Simulation summary

compound	functional	remark	0 K thermochemical limit for the reaction [eV]
reaction Mn(SiH3)(CO)4(g) + e⁻ → Mn(CO)4(g) + SiH3⁻(g)	r²SCAN-D4//ωB97X-D3(BJ)	not checked against measurements; a ground state's spin is unsure	1.16